{"formula": "LuAlO3 (lutetium orthoaluminate)", "sg": "Pnma, orthorhombic", "xc": "G₀W₀@r2SCAN", "computed excess of the least direct gap over the band gap by G0W0, before the exciton [eV]": 0.00}
{"formula": "Dy4O5S", "sg": "P-3m1", "xc": "G₀W₀@r2SCAN", "remark": "4f levels left out", "computed excess of the least direct gap over the band gap by G0W0, before the exciton [eV]": 0.12}
{"formula": "TaVO5", "sg": "Pnma, orthorhombic", "xc": "G₀W₀@r2SCAN", "computed excess of the least direct gap over the band gap by G0W0, before the exciton [eV]": 0.03}
{"formula": "rock-salt calcium monosulfide", "sg": "Fm-3m, cubic", "xc": "G₀W₀@r2SCAN", "computed excess of the least direct gap over the band gap by G0W0, before the exciton [eV]": 0.90}
{"formula": "ZnGa2GeP4", "sg": "I-42m, tetragonal", "xc": "G₀W₀@r2SCAN", "computed excess of the least direct gap over the band gap by G0W0, before the exciton [eV]": 0.09}
{"formula": "yttrium aluminum garnet (Y3Al5O12)", "xc": "G₀W₀@r2SCAN", "computed excess of the least direct gap over the band gap by G0W0, before the exciton [eV]": 0.00}
{"formula": "Mg2Au3SbO6", "sg": "C2/m, monoclinic", "xc": "G₀W₀@r2SCAN", "computed excess of the least direct gap over the band gap by G0W0, before the exciton [eV]": 0.21}
{"formula": "NdTiSbO6", "sg": "P-1, triclinic", "xc": "G₀W₀@r2SCAN", "remark": "4f levels left out", "computed excess of the least direct gap over the band gap by G0W0, before the exciton [eV]": 0.00}